Computed values

ScRhGe (#189); r²SCAN; λ at the reflectance dip 520 nm; reflectance at the dip minimum 43 %
RbLuSe2 (#166); r²SCAN; r2SCAN gap without SOC 2.30 eV
CaLaNiPd (#38); r²SCAN; ε2 at 0.5 eV excluding the intraband (Drude) term 47; ε2 at 0.75 eV excluding the intraband (Drude) term 31; ε2 at 1 eV excluding the intraband (Drude) term 28; ε2 at 1.25 eV excluding the intraband (Drude) term 24; ε2 at 1.5 eV excluding the intraband (Drude) term 20; ε2 at 2 eV excluding the intraband (Drude) term 17
YMg11Cu (#12); r²SCAN; ωp 4.31 eV; root-mean-square Fermi velocity 6.46 ×10⁵ m/s; ρ0 × λ 18.4 ×10⁻¹⁶ Ω m²; lowest plasma frequency ωp 3.93 eV; ωp,max 4.98 eV; ρλ product along the best axis 14.6 ×10⁻¹⁶ Ω m²